First-principles data

ωB97M-V//ωB97X-D3(BJ) gives loss of a neutral O atom from gaseous PdO⁻ to give Pd⁻ (remark: not checked against measurements; unsure, as CCSD(T) disagrees) a 0 K dissociation energy of 3.35 eV.

ωB97M-V//ωB97X-D3(BJ) gives the gas-phase dissociation HfCl3(acac)⁺ → HfCl2(acac) + Cl⁺ (acac: acetylacetonato) (remark: not checked against measurements) a 0 K dissociation energy of 8.22 eV.

ωB97M-V//ωB97X-D3(BJ) gives the gas-phase dissociation AlMeI⁺ → AlI⁺ + CH3 (remark: not checked against measurements) a 0 K dissociation energy of 3.57 eV.

ωB97M-V//ωB97X-D3(BJ) gives Ru(CO)2(PH3)⁺ → Ru(CO)(PH3)⁺ + CO (gas phase) (remark: not checked against measurements; unsure, as CCSD(T) disagrees) a 0 K dissociation energy of 1.58 eV.

ωB97M-V//ωB97X-D3(BJ) predicts that the gas-phase dissociation ClO2F⁻ (much stretched) → ClO2⁻ + F (remark: not checked against measurements) has a 0 K dissociation energy of 2.31 eV.

ωB97M-V//ωB97X-D3(BJ) predicts that the gas-phase dissociation SiFBrI⁻ → SiFBr + I⁻ (remark: not checked against measurements) has a 0 K dissociation energy of 1.34 eV.

ωB97M-V//ωB97X-D3(BJ) gives the gas-phase dissociation Al(iPr)Cl⁺ → Al(iPr) + Cl⁺ (remark: not checked against measurements) a 0 K dissociation energy of 9.93 eV.

ωB97M-V//ωB97X-D3(BJ) gives the gas-phase dissociation GaH(OMe)⁻ → Ga(OMe) + H⁻ (remark: not checked against measurements) a 0 K dissociation energy of 1.77 eV.

ωB97M-V//ωB97X-D3(BJ) predicts that the gas-phase dissociation YH(OEt)2⁺ → Y(OEt)2 + H⁺ (remark: not checked against measurements) has a 0 K dissociation energy of 8.19 eV.

ωB97M-V//ωB97X-D3(BJ) predicts that the dissociation of gas-phase MoH(CO)3⁺ into Mo(CO)3⁺ and H (remark: not checked against measurements) has a 0 K dissociation energy of 2.48 eV.

ωB97M-V//ωB97X-D3(BJ) predicts that the breakup of the free GeCl3(OCH2CF3)⁻ ion into separated GeCl3 and OCH2CF3⁻ fragments (remark: not checked against measurements) has a 0 K dissociation energy of 3.14 eV.

ωB97M-V//ωB97X-D3(BJ) gives the gas-phase dissociation Ni(C2Me2)(CO)3⁻ (in loosely held pieces) → Ni(C2Me2)(CO)2⁻ + CO (C2Me2: 2-butyne) (remark: not checked against measurements; the double hybrid and the other functionals disagree) a 0 K dissociation energy of 0.89 eV.

ωB97M-V//ωB97X-D3(BJ) predicts that the gas-phase dissociation SiH2(NMe2)2⁺ → SiH(NMe2)2 + H⁺ (remark: not checked against measurements) has a 0 K dissociation energy of 9.72 eV.

ωB97M-V//ωB97X-D3(BJ) gives the gas-phase dissociation MoO(Me-amd)2⁻ → MoO(Me-amd) + Me-amd⁻ (Me-amd: N,N'-dimethylacetamidinato) (remark: not checked against measurements; the ion is at best metastable; a dipole-bound anion wouldn't show in this basis) a 0 K dissociation energy of 2.35 eV.

ωB97M-V//ωB97X-D3(BJ) predicts that the dissociation of AsO2Br⁻ into AsO2 and Br⁻ in the gas phase (remark: not checked against measurements) has a 0 K dissociation energy of 1.83 eV.

ωB97M-V//ωB97X-D3(BJ) gives the gas-phase unimolecular decomposition of the MoF2 cation to MoF + F⁺ (remark: not checked against measurements) a 0 K dissociation energy of 14.02 eV.

ωB97M-V//ωB97X-D3(BJ) predicts that the breakup of the free TeO2(OH)2⁻ ion into separated TeO2(OH) and OH⁻ fragments (remark: not checked against measurements) has a 0 K dissociation energy of 3.35 eV.

ωB97M-V//ωB97X-D3(BJ) predicts that the dissociation of PHCl2⁻ into PHCl and Cl⁻ in the gas phase (remark: not checked against measurements) has a 0 K dissociation energy of 1.05 eV.

ωB97M-V//ωB97X-D3(BJ) predicts that the dissociation of gas-phase AlFBr⁺ into AlBr⁺ and F (remark: not checked against measurements) has a 0 K dissociation energy of 5.60 eV.

ωB97M-V//ωB97X-D3(BJ) predicts that the gas-phase dissociation WO(NMe2)2⁻ → WO(NMe2)⁻ + NMe2 (remark: not checked against measurements; a ground state's spin is unsure) has a 0 K dissociation energy of 3.27 eV.

ωB97M-V//ωB97X-D3(BJ) gives the gas-phase dissociation MoCpH(CO)⁺ → MoCp(CO) + H⁺ (remark: not checked against measurements; a ground state's spin is unsure) a 0 K dissociation energy of 9.55 eV.

ωB97M-V//ωB97X-D3(BJ) predicts that the gas-phase dissociation GeMeCl3⁺ → GeCl3⁺ + CH3 (remark: not checked against measurements) has a 0 K dissociation energy of 1.11 eV.

ωB97M-V//ωB97X-D3(BJ) gives the gas-phase dissociation OAc⁺ (rearranged) → CO2⁺ + CH3 (parent molecule: the neutral radical of the acetato ligand) (remark: not checked against measurements) a 0 K dissociation energy of 5.46 eV.

ωB97M-V//ωB97X-D3(BJ) predicts that CF2 neutral loss (C2F3Cl⁻ → CFCl⁻, gas phase) (parent molecule: chlorotrifluoroethylene) (remark: not checked against measurements) has a 0 K dissociation energy of 2.64 eV.